DFT results

1. HfO2 in the tetragonal P42/nmc structure with Gd replacing 12.5% of the cations, charge-balanced by vacancies on 3.12% of the O sites, clamped to the polar phase's (111) plane at 0% biaxial strain, in its own lowest orientation, one quasi-random Hf28Gd4O62 cell: PBEsol (remark: not checked against measurements; the tetragonal cell is distorted, and is tetragonal only on average) shortest edge of the pseudocubic cell 5.117 Å, middle edge of the pseudocubic cell 5.125 Å, longest edge of the pseudocubic cell 5.126 Å
2. Hf0.5Zr0.5O2 in the centrosymmetric orthorhombic Pbcn structure with lanthanum substituting for 6.25% of the cations and chlorine for 3.12% of the anions, stress-free, one quasi-random Hf15Zr15La2O62Cl2 cell: r2SCAN+rVV10 (remark: not checked against measurements) shortest edge of the pseudocubic cell 5.047 Å, middle edge of the pseudocubic cell 5.241 Å, longest edge of the pseudocubic cell 5.625 Å
3. ZrO2 in the centrosymmetric orthorhombic Pbcn structure with scandium substituting for 3.12% of the cations and chlorine for 1.56% of the anions, stress-free, one quasi-random Zr31ScO63Cl cell: r2SCAN+rVV10 (remark: not checked against measurements) shortest edge of the pseudocubic cell 5.023 Å, middle edge of the pseudocubic cell 5.211 Å, longest edge of the pseudocubic cell 5.658 Å
4. Ba:Hf0.5Zr0.5O2 in the antipolar Pbca phase, 3.12 cation% Ba, with compensating V_O on 1.56% of O sites, clamped to the polar phase's (001) plane at -1% biaxial strain, in its own lowest orientation, one quasi-random Zr16Hf15BaO63 cell: PBEsol (remark: not checked against measurements) shortest edge of the pseudocubic cell 4.987 Å, middle edge of the pseudocubic cell 5.116 Å, longest edge of the pseudocubic cell 5.210 Å
5. antipolar orthorhombic (Pbca) HfO2 with Ba on 6.25% of the cation sites and Ta on 12.5% of the cation sites, stress-free, one quasi-random Hf26Ta4Ba2O64 cell: r2SCAN+rVV10 (remark: not checked against measurements) shortest edge of the pseudocubic cell 5.026 Å, middle edge of the pseudocubic cell 5.083 Å, longest edge of the pseudocubic cell 5.254 Å
6. orthorhombic ZrO2 (space group Pbca, antipolar), clamped to the polar phase's (101) plane at +3% biaxial strain, in its own lowest orientation: PBEsol (remark: not checked against measurements) shortest edge of the pseudocubic cell 5.113 Å, middle edge of the pseudocubic cell 5.156 Å, longest edge of the pseudocubic cell 5.202 Å
7. ZrO2 in the tetragonal P42/nmc structure with Sc replacing 12.5% of the cations, charge-balanced by vacancies on 3.12% of the O sites, clamped to the polar phase's (001) plane at 0% biaxial strain, in its own lowest orientation, one quasi-random Zr28Sc4O62 cell: r2SCAN+rVV10 (remark: not checked against measurements) shortest edge of the pseudocubic cell 5.064 Å, middle edge of the pseudocubic cell 5.073 Å, longest edge of the pseudocubic cell 5.232 Å
8. polar orthorhombic (Pca21) Hf0.5Zr0.5O2, clamped to the polar phase's (011) plane at -3% biaxial strain, in its own lowest orientation, one quasi-random Hf16Zr16O64 cell: PBEsol (remark: not checked against measurements) shortest edge of the pseudocubic cell 5.050 Å, middle edge of the pseudocubic cell 5.050 Å, longest edge of the pseudocubic cell 5.085 Å
9. polar orthorhombic (Pca21) HfO2 with Ti on 6.25% of the cation sites, clamped to the polar phase's (001) plane at +1% biaxial strain, in its own lowest orientation, one quasi-random Hf30Ti2O64 cell: r2SCAN+rVV10 (remark: not checked against measurements) shortest edge of the pseudocubic cell 4.977 Å, middle edge of the pseudocubic cell 5.048 Å, longest edge of the pseudocubic cell 5.274 Å
10. yttrium and phosphorus co-doped Hf0.5Zr0.5O2, antipolar orthorhombic phase (Pbca), at 6.25% and 6.25% of cation sites, respectively, stress-free, one quasi-random Hf14Zr14Y2P2O64 cell: r²SCAN (remark: not checked against measurements) shortest edge of the pseudocubic cell 5.085 Å, middle edge of the pseudocubic cell 5.109 Å, longest edge of the pseudocubic cell 5.248 Å
11. P21/c Hf0.5Zr0.5O2 with 6.25% of the cations replaced by Zn and 6.25% by W, stress-free, one quasi-random Hf14Zr14Zn2W2O64 cell: LDA (remark: not checked against measurements) shortest edge of the pseudocubic cell 5.053 Å, middle edge of the pseudocubic cell 5.142 Å, longest edge of the pseudocubic cell 5.209 Å
12. Al:HfO2 in the antipolar Pbca phase, 12.5 cation% Al, with compensating V_O on 3.12% of O sites, clamped to the polar phase's (001) plane at -2% biaxial strain, in its own lowest orientation, one quasi-random Hf28Al4O62 cell: LDA (remark: not checked against measurements) shortest edge of the pseudocubic cell 4.838 Å, middle edge of the pseudocubic cell 5.017 Å, longest edge of the pseudocubic cell 5.079 Å
13. HfO2 (Pbcn, SG 60) with lanthanum at 6.25% of cation sites, charge neutrality being kept by oxygen vacancies at 1.56% of oxygen sites, clamped to the polar phase's (001) plane at -1% biaxial strain, in its own lowest orientation, one quasi-random Hf30La2O63 cell: r2SCAN+rVV10 (remark: not checked against measurements) shortest edge of the pseudocubic cell 4.993 Å, middle edge of the pseudocubic cell 5.211 Å, longest edge of the pseudocubic cell 5.624 Å
14. antipolar orthorhombic (Pbca) ZrO2 with Al on 6.25% of the cation sites and compensating vacancies on 1.56% of the O sites, with the dopants filling adjacent cation planes in turn, normal to the polar phase's c axis, stress-free, Zr30Al2O63 cell: r2SCAN+rVV10 (remark: not checked against measurements) shortest edge of the pseudocubic cell 5.019 Å, middle edge of the pseudocubic cell 5.066 Å, longest edge of the pseudocubic cell 5.228 Å
15. HfO2 in the centrosymmetric orthorhombic Pbcn structure with scandium substituting for 3.12% of the cations and hydrogen for 1.56% of the anions, stress-free, one quasi-random Hf31ScO63H cell: r²SCAN (remark: not checked against measurements) shortest edge of the pseudocubic cell 4.905 Å, middle edge of the pseudocubic cell 5.221 Å, longest edge of the pseudocubic cell 5.735 Å
16. In:ZrO2 in the antipolar Pbca phase, 6.25 cation% In, with compensating V_O on 1.56% of O sites, clamped to the polar phase's (001) plane at +2% biaxial strain, in its own lowest orientation, one quasi-random Zr30In2O63 cell: LDA (remark: not checked against measurements) shortest edge of the pseudocubic cell 4.913 Å, middle edge of the pseudocubic cell 5.125 Å, longest edge of the pseudocubic cell 5.316 Å